Task: estimate the RPA, on RPBE's structures result for the (100) surface of CoAlGe (P21/m) (sites: 1).
Answer: RPA adsorption energy of H -0.15 eV, RPA adsorption energy of CO -0.58 eV and RPA adsorption energy of H relative to that of CO 0.43 eV

Task: estimate the RPA, on RPBE's structures result for the (110) surface of half-Heusler MgCuSb (F-43m) (sites: 1).
Answer: RPA adsorption energy of H -0.23 eV

Task: estimate the RPA, on RPBE's structures result for the (112) surface of NdZnGa3 (I4mm) (sites: 1).
Answer: RPA adsorption energy of H -0.15 eV

Task: estimate the RPA, on RPBE's structures result for the (0001) surface of Ca2Pd3Au (R-3m).
Answer: RPA adsorption energy of H -0.62 eV, RPA adsorption energy of CO -1.61 eV and RPA adsorption energy of H relative to that of CO 1.00 eV

Task: estimate the RPA, on RPBE's structures result for a (001)-oriented surface of tetragonal NiAgIn4 (P4/mmm, #123) (sites: 1) (remark: relaxed again to a volume 9% larger than its try's).
Answer: RPA adsorption energy of H 0.31 eV

Q: What does the study of adsorption in the RPA (on RPBE's orbitals and r2SCAN's structures) give for a (110)-oriented surface of tetragonal SrGaN (P4/nmm, #129) (sites: 1)?
A: The RPA adsorption energy of H is -0.58 eV.

Task: estimate the RPA, on RPBE's structures result for a (010)-oriented surface of orthorhombic Ti3MoIr2 (Cmmm, #65) (sites: 1).
Answer: RPA adsorption energy of H -0.84 eV

Q: What does RPA, on RPBE's structures give for a (0001)-oriented surface of rhombohedral ordered MgZr1.5Ti0.5C (R3m, #160) (sites: 1)?
A: The RPA adsorption energy of H is -1.37 eV, the RPA adsorption energy of OH is -2.78 eV and the RPA adsorption energy of H relative to that of OH is 1.41 eV.

Q: What does RPA, on RPBE's structures give for a (0001)-oriented surface of hexagonal LiRh (P-6m2, #187)?
A: The RPA adsorption energy of H is -0.46 eV.

Q: What does RPA, on RPBE's structures give for a (001)-oriented surface of orthorhombic TaWMo (Fmm2, #42) (sites: 1)?
A: The RPA adsorption energy of H is -0.92 eV, the RPA adsorption energy of N is -1.97 eV and the E_ads(H) − E_ads(N) (RPA) is 1.05 eV.

Q: What does RPA, on RPBE's structures give for a (110)-oriented surface of tetragonal Ta5W4 (I4/mmm, #139) (sites: 1)?
A: The RPA adsorption energy of H is -1.02 eV.

Q: What does RPA, on RPBE's structures give for a (101)-oriented surface of L10 MnPd (P4/mmm, #123)?
A: The RPA adsorption energy of H is -0.22 eV.

Task: estimate the RPA, on RPBE's structures result for a (0001)-oriented surface of rhombohedral Ba2Ni2Rh (R-3m, #166).
Answer: RPA adsorption energy of H -0.58 eV

Q: What does RPA, on RPBE's structures give for a (001)-oriented surface of tetragonal ZrTaCN (P4/mmm, #123) (sites: 1)?
A: The RPA adsorption energy of H is -0.10 eV.

Q: What does RPA, on RPBE's structures give for a (101)-oriented surface of nisbite (NiSb2) (sites: 1)?
A: The RPA adsorption energy of H is 0.41 eV, the RPA adsorption energy of S is 0.18 eV and the E_ads(H) − E_ads(S) (RPA) is 0.23 eV.

Task: estimate the RPA, on RPBE's structures result for the (0001) surface of Pd2Pt (P-3m1).
Answer: RPA adsorption energy of H -0.47 eV, RPA adsorption energy of CO -1.33 eV and RPA adsorption energy of H relative to that of CO 0.86 eV

Q: What does RPA, on RPBE's structures give for a (001)-oriented surface of tetragonal Fe5SiB2 (I4/mcm, #140) (sites: 1)?
A: The RPA adsorption energy of H is -0.49 eV.

Q: What does RPA, on RPBE's structures give for a (011)-oriented surface of MnP-type PtGe?
A: The RPA adsorption energy of H is -0.22 eV.

Q: What does RPA, on RPBE's structures give for the (001) surface of Ca3Pd2AsP2 (Cmcm)?
A: The RPA adsorption energy of H is -0.43 eV, the RPA adsorption energy of CO is -0.98 eV and the RPA adsorption energy of H relative to that of CO is 0.56 eV.

Task: estimate the RPA, on RPBE's structures result for the (0001) surface of LaPd2Al3 (P6/mmm) (sites: 1).
Answer: RPA adsorption energy of H -0.53 eV

Task: estimate the RPA, on RPBE's structures result for the (100) surface of Pd3Pb2As (Cmc21).
Answer: RPA adsorption energy of H 0.04 eV, RPA adsorption energy of CO -0.45 eV and RPA adsorption energy of H relative to that of CO 0.49 eV

Task: estimate the RPA, on RPBE's structures result for a (010)-oriented surface of orthorhombic ZrIr (Cmcm, #63) (sites: 1).
Answer: RPA adsorption energy of H -0.84 eV

Task: estimate the RPA, on RPBE's structures result for a (111)-oriented surface of orthorhombic Ba2PdGe3 (Fmmm, #69) (sites: 1).
Answer: RPA adsorption energy of H -0.10 eV, RPA adsorption energy of N 0.16 eV and E_ads(H) − E_ads(N) (RPA) -0.26 eV

Task: estimate the RPA, on RPBE's structures result for a (010)-oriented surface of orthorhombic Hf5Sn2 (Cmcm, #63) (sites: 1).
Answer: RPA adsorption energy of H 0.05 eV